Simulation summary

Q: What does CCSD(T)//ωB97X-D3(BJ) give for the gas-phase dissociation VF → V + F (remark: not checked against measurements; a ground state's spin is unsure)?
A: The bond dissociation energy at 0 K is 5.57 eV.

Q: What does HSE06 on r2SCAN geometries give for an In atom (bonded to 6 O; 2.68 Å from the defect) at interstitial H (charge +1; as a hydroxyl; nearest metals Ga at 2.4 Å, In at 2.5 Å, Ga at 2.6 Å, In at 2.7 Å and Ga at 2.8 Å) in indium gallium oxide (amorphous, 1 In per 2 Ga) (remark: such values missed their lab check, which had only other elements; a learned potential made the glass; the sign means little, as η is near 1)?
A: The indium-115 quadrupolar coupling C_Q is 177 MHz.

Q: What does rev-vdW-DF2 give for Fe single atom + V_S(top) in free-standing 1H-NbS2 monolayer (adsorbed state for incidence from below) (remark: the same calculation in r2SCAN+rVV10 missed its lab check)?
A: The signed height from the midplane of the layer, positive above is -1.95 Å.

Q: What does HSE06 give for Al on Ti's site in rutile TiO2 in P42/mnm (charge +1, spin 1, about Cs symmetry, nucleus: O with 3 Ti at 1.92 to 2.04 Å, 2.75 Å from the atom with the most spin, mean of 2 alike)?
A: The atomic p spin population ρp (PAW sphere) is 0.045 electrons.

Task: estimate the PBEsol result for the (43-74) twin boundary in hcp Ru (remark: not checked against measurements; a lower structure may exist; may depend on the cell's size).
Answer: work of separation of the interface 5.48 J m-2

Q: What does PBE0-D3(BJ)//ωB97X-D3(BJ) give for gaseous MoCp2(NH2) (name: amidobis(cyclopentadienyl)molybdenum) (remark: not checked against measurements)?
A: The vertical ionization potential is 5.27 eV, the adiabatic IP is 5.17 eV, the adiabatic electron affinity (AEA) is 0.54 eV and the anion VDE is 0.83 eV.

Task: estimate the rev-vdW-DF2 result for the reaction RuH(PF3)* → Ru(PF3)* + H* on Ru/Si-terminated CsCl-type RuSi(110) (remark: this method missed its lab check).
Answer: energy barrier for the surface reaction from the adsorbed initial state 0.61 eV

Q: What does RPBE on rescaled rev-vdW-DF2 geometries give for a single arsenic atom substituted into the platinum lattice 2.3 Å beneath the (111) face (remark: the same calculation in rev-vdW-DF2 missed its lab check on pure metals)?
A: The ΔE for host + AsH3(g) → host with As in place of one Pt + 3/2 H2(g) + Pt(s) is -0.84 eV and the segregation energy E_seg with respect to the same type of site at a depth of 4.6 Å (negative if this site is favoured) is -0.39 eV.